DFT results

DFT (LDA) predicts that cation-deficient wurtzite GaN with 2.08% of cation sites vacant to compensate Zr on 6.25% of cation sites (stress-free, Ga$_{44}$Zr$_{3}$N$_{48}$ SQS supercell, one configuration, monodomain) (remark: the same calculation in r2SCAN+rVV10 missed its lab check) has a d33 of 3.8 pm/V, a d31 of -1.8 pm/V, a d15 of -3.9 pm/V and a d$_{33}$,f of a substrate-clamped film along the c axis of 2.77 pm/V.
DFT-PBEsol predicts that wurtzite AlN co-doped with Ca (12.5% of cation sites) and Ti (12.5% of cation sites) (stress-free, Al$_{36}$Ca$_{6}$Ti$_{6}$N$_{48}$ SQS supercell, one configuration, monodomain) (remark: the same calculation in r2SCAN+rVV10 missed its lab check) has a d33 of 11.5 pm/V, a d31 of -4.4 pm/V, a d15 of -3.5 pm/V and a d$_{33}$,f of a substrate-clamped film along the c axis of 7.35 pm/V.
DFT-r2SCAN gives wurtzite AlN co-doped with Li (4.17% of cation sites) and Ti (8.33% of cation sites) (stress-free, Al$_{42}$Ti$_{4}$Li$_{2}$N$_{48}$ SQS supercell, one configuration, monodomain) (remark: the same calculation in r2SCAN+rVV10 missed its lab check) a d33 of 6.6 pm/V, a d31 of -2.6 pm/V, a d15 of -2.2 pm/V and a d$_{33}$,f of a substrate-clamped film along the c axis of 4.87 pm/V.
DFT-r2SCAN gives yttrium- and silicon-doped Pca2_1 HfO$_{2}$ with the two dopants on 12.5% and 6.25% of the cation sites respectively and 3.12% of the O sites vacant for charge compensation (at zero stress, single quasirandom Hf$_{26}$Y$_{4}$Si$_{2}$O$_{62}$ supercell without domain walls, tensor axes: 1 long axis, 3 along P (P = 0 in fluorite)) (remark: not checked against measurements; the polar phase is strongly distorted; functionals disagree widely) a d33 of -5.1 pm/V and a d$_{33}$,f of a substrate-clamped film along the c axis of -7.99 pm/V.
DFT (LDA) gives cation-codoped polar orthorhombic HfO$_{2}$ containing Sc (6.25% of cation sites) and Nb (6.25% of cation sites) (at zero stress, single quasirandom Hf$_{28}$Sc$_{2}$Nb$_{2}$O$_{64}$ supercell without domain walls, tensor axes: 1 long axis, 3 along P (P = 0 in fluorite)) (remark: not checked against measurements) a d33 of -2.4 pm/V, a d31 of -1.8 pm/V, a d32 of -1.9 pm/V, a d15 of -2.0 pm/V, a d24 of 7.8 pm/V and a d$_{33}$,f of a substrate-clamped film along the c axis of -3.66 pm/V.
DFT-PBEsol gives Dy-substituted polar orthorhombic HfO$_{2}$ with Dy on 18.8% of cation sites and 4.69% of the O sites vacant to compensate it (at zero stress, single quasirandom Hf$_{26}$Dy$_{6}$O$_{61}$ supercell without domain walls, tensor axes: 1 long axis, 3 along P (P = 0 in fluorite)) (remark: not checked against measurements; the polar phase is strongly distorted) a d33 of -1.2 pm/V, a d31 of 2.9 pm/V, a d32 of -0.2 pm/V, a d15 of 5.2 pm/V, a d24 of 10.1 pm/V and a d$_{33}$,f of a substrate-clamped film along the c axis of -0.28 pm/V.
DFT-PBEsol gives wurtzite Al0.67Sc0.33N with As on 4.17% of the anion sites (stress-free, one quasi-random Al32Sc16N46As2 cell, single domain) (remark: the same calculation in r2SCAN+rVV10 missed its lab check) a d33 of 15.7 pm/V, a d31 of -5.8 pm/V, a d15 of -3.2 pm/V and a d$_{33}$,f of a substrate-clamped film along the c axis of 9.59 pm/V.
r2SCAN+rVV10 gives polar orthorhombic (Pca21) HfO2 with Sc on 9.38% of the cation sites and P on 9.38% of the cation sites (stress-free, one quasi-random Hf26Sc3P3O64 cell, single domain, axis 1 the long one and 3 along the polarization as counted from fluorite) (remark: not checked against measurements; functionals disagree widely) a d33 of 0.0 pm/V and a d$_{33}$,f of a substrate-clamped film along the c axis of -3.07 pm/V.
DFT (LDA) gives scandium-doped wurtzite AlN, 16.7% of cation sites, column-ordered along the c direction (monodomain state, Al$_{40}$Sc$_{8}$N$_{48}$ cell at its equilibrium lattice parameters) a d33 of 11.8 pm/V, a d31 of -4.5 pm/V, a d15 of -3.0 pm/V and a d$_{33}$,f of a substrate-clamped film along the c axis of 7.71 pm/V.
DFT-PBEsol predicts that wurtzite AlN with Zn on 4.17% of the cation sites and Ta on 2.08% of the cation sites (stress-free, one quasi-random Al45Zn2TaN48 cell, single domain) (remark: the same calculation in r2SCAN+rVV10 missed its lab check) has a d33 of 6.7 pm/V, a d31 of -2.7 pm/V, a d15 of -3.2 pm/V and a d$_{33}$,f of a substrate-clamped film along the c axis of 4.88 pm/V.
DFT-PBEsol predicts that cation-deficient wurtzite GaN with 6.25% of cation sites vacant to compensate Si on 18.8% of cation sites (stress-free, Ga$_{36}$Si$_{9}$N$_{48}$ SQS supercell, one configuration, monodomain) (remark: the same calculation in r2SCAN+rVV10 missed its lab check) has a d33 of 3.0 pm/V, a d31 of -1.6 pm/V, a d15 of -3.3 pm/V and a d$_{33}$,f of a substrate-clamped film along the c axis of 2.28 pm/V.
DFT-r2SCAN predicts that Zn-doped wurtzite BeO with Zn on 33.3% of cation sites (stress-free, Be$_{32}$Zn$_{16}$O$_{48}$ SQS supercell, one configuration, monodomain) (remark: not checked against measurements) has a d33 of 2.7 pm/V, a d31 of -1.4 pm/V, a d15 of -2.4 pm/V and a d$_{33}$,f of a substrate-clamped film along the c axis of 1.73 pm/V.
DFT-HSE06 gives wurtzite ZnO with Ti on 4.17% of the cation sites and compensating vacancies on 4.17% of the cation sites (stress-free, one quasi-random Zn44Ti2O48 cell, single domain) (remark: the same calculation in r2SCAN+rVV10 missed its lab check) a d33 of 11.6 pm/V, a d31 of -5.5 pm/V, a d15 of -9.6 pm/V and a d$_{33}$,f of a substrate-clamped film along the c axis of 6.36 pm/V.
DFT-r2SCAN predicts that wurtzite AlN co-doped with B (12.5% of cation sites) and Gd (12.5% of cation sites) (stress-free, Al$_{36}$B$_{6}$Gd$_{6}$N$_{48}$ SQS supercell, one configuration, monodomain) (remark: the same calculation in r2SCAN+rVV10 missed its lab check) has a d33 of 8.4 pm/V, a d31 of -3.8 pm/V, a d15 of -5.1 pm/V and a d$_{33}$,f of a substrate-clamped film along the c axis of 5.30 pm/V.
DFT-r2SCAN predicts that wurtzite GaN with Sr on 12.5% of the cation sites and Sn on 12.5% of the cation sites (stress-free, one quasi-random Ga36Sr6Sn6N48 cell, single domain) (remark: the same calculation in r2SCAN+rVV10 missed its lab check; the gap is narrow, which makes responses unsure) has a d33 of 4.0 pm/V, a d31 of -2.0 pm/V, a d15 of -4.3 pm/V and a d$_{33}$,f of a substrate-clamped film along the c axis of 2.61 pm/V.
DFT-PBEsol predicts that Y-doped wurtzite Al$_{0.67}$Sc$_{0.33}$N with Y on 4.17% of cation sites (stress-free, Al$_{30}$Sc$_{16}$Y$_{2}$N$_{48}$ SQS supercell, one configuration, monodomain) (remark: the same calculation in r2SCAN+rVV10 missed its lab check) has a d33 of 35.8 pm/V, a d31 of -12.7 pm/V, a d15 of -2.6 pm/V and a d$_{33}$,f of a substrate-clamped film along the c axis of 16.35 pm/V.
DFT-HSE06 predicts that orthorhombic Pca2_1 Hf$_{0.5}$Zr$_{0.5}$O$_{2}$ doped with Ge on 3.12% of the cation sites, with uncompensated vacancies on 1.56% of the O sites (at zero stress, single quasirandom Zr$_{16}$Hf$_{15}$GeO$_{63}$ supercell without domain walls, tensor axes: 1 long axis, 3 along P (P = 0 in fluorite)) (remark: not checked against measurements) has a d33 of -1.9 pm/V, a d31 of -4.0 pm/V, a d32 of -2.2 pm/V, a d15 of -4.9 pm/V, a d24 of 6.5 pm/V and a d$_{33}$,f of a substrate-clamped film along the c axis of -3.63 pm/V.
DFT-PBEsol predicts that B-doped wurtzite Al$_{0.75}$Sc$_{0.25}$N with B on 8.33% of cation sites (stress-free, Al$_{32}$Sc$_{12}$B$_{4}$N$_{48}$ SQS supercell, one configuration, monodomain) (remark: the same calculation in r2SCAN+rVV10 missed its lab check) has a d33 of 17.8 pm/V, a d31 of -6.5 pm/V, a d15 of -2.8 pm/V and a d$_{33}$,f of a substrate-clamped film along the c axis of 10.81 pm/V.
DFT-HSE06 gives wurtzite GaN co-doped with Mg (12.5% of cation sites) and Ti (12.5% of cation sites) (stress-free, Ga$_{36}$Mg$_{6}$Ti$_{6}$N$_{48}$ SQS supercell, one configuration, monodomain) (remark: the same calculation in r2SCAN+rVV10 missed its lab check) a d33 of 4.7 pm/V, a d31 of -2.0 pm/V, a d15 of -2.5 pm/V and a d$_{33}$,f of a substrate-clamped film along the c axis of 3.35 pm/V.
r2SCAN+rVV10 gives HfO$_{2}$ (polar orthorhombic, Pca2_1) with Y on 6.25% of cation sites and O-site vacancies of which 1.56% of O sites are compensating and 1.56% uncompensated (at zero stress, single quasirandom Hf$_{30}$Y$_{2}$O$_{62}$ supercell without domain walls, tensor axes: 1 long axis, 3 along P (P = 0 in fluorite)) (remark: not checked against measurements) a d33 of -2.6 pm/V, a d31 of -1.7 pm/V, a d32 of -1.9 pm/V, a d15 of -1.9 pm/V, a d24 of 7.1 pm/V and a d$_{33}$,f of a substrate-clamped film along the c axis of -3.74 pm/V.
DFT (LDA) gives In-doped wurtzite Al$_{0.67}$Sc$_{0.33}$N with In on 8.33% of cation sites (stress-free, Al$_{28}$Sc$_{16}$In$_{4}$N$_{48}$ SQS supercell, one configuration, monodomain) (remark: the same calculation in r2SCAN+rVV10 missed its lab check) a d33 of 27.7 pm/V, a d31 of -10.2 pm/V, a d15 of -3.2 pm/V and a d$_{33}$,f of a substrate-clamped film along the c axis of 13.37 pm/V.
r2SCAN+rVV10 predicts that wurtzite GaN co-doped with Mg (33.3% of cation sites) and Ta (16.7% of cation sites) (stress-free, Ga$_{24}$Mg$_{16}$Ta$_{8}$N$_{48}$ SQS supercell, one configuration, monodomain) (remark: this method missed its lab check) has a d33 of 13.7 pm/V, a d31 of -4.7 pm/V, a d15 of -2.8 pm/V and a d$_{33}$,f of a substrate-clamped film along the c axis of 8.93 pm/V.
DFT (LDA) gives Pca2₁ HfO$_{2}$ with Zr on 50% of cation sites, the dopants filling neighbouring cation planes one after another along a (fully relaxed (zero stress), Hf$_{16}$Zr$_{16}$O$_{64}$ supercell, single ferroelectric domain, Voigt axes 1 ∥ long lattice vector and 3 ∥ P counted from fluorite) (remark: not checked against measurements) a d33 of -3.0 pm/V, a d31 of -1.0 pm/V, a d32 of -2.3 pm/V, a d15 of -1.8 pm/V, a d24 of 8.0 pm/V and a d$_{33}$,f of a substrate-clamped film along the c axis of -4.20 pm/V.
r2SCAN+rVV10 predicts that cation-deficient wurtzite Al$_{0.67}$Sc$_{0.33}$N with 4.17% of cation sites vacant to compensate Si on 12.5% of cation sites (stress-free, Al$_{24}$Sc$_{16}$Si$_{6}$N$_{48}$ SQS supercell, one configuration, monodomain) (remark: this method missed its lab check) has a d33 of 15.4 pm/V, a d31 of -5.5 pm/V, a d15 of -3.0 pm/V and a d$_{33}$,f of a substrate-clamped film along the c axis of 9.65 pm/V.